Task: estimate the HSE06 ΔSCF on r2SCAN+rVV10 geometries result for a surface Zr atom (bonded to 6 O, and to N of the adsorbate; 1.1 Å below the adsorbate-free surface's top heavy atom) beside intact adsorbed Hf(NMe2)4 on hydroxylated monoclinic ZrO2(-111) surface (4.5 bridging OH/nm²) (surface coverage 0.75 nm⁻²) (remark: its lab check passed, but had no case like this; its calibration, in a metal, may not carry over; a bond of the surface opens; less sure for a transition metal in a compound).
Answer: core-level Zr 3d5/2 binding energy (from the vacuum level of the adsorbate-free surface, calibrated to one measured line) 186.40 eV